{"compound": "the reaction N2H4* → NH2NH* + H* on Ru(10-15) precovered with 1.8 (Cp) per nm²", "system": "1.69 nm² cell", "method": "optB88-vdW//rev-vdW-DF2", "remark": "the same calculation in rev-vdW-DF2 missed its lab check on clean surfaces' barriers; the clean surface's cell may differ in width", "energy of the transition state less that on the clean surface, both relative to the gas [eV]": 0.26}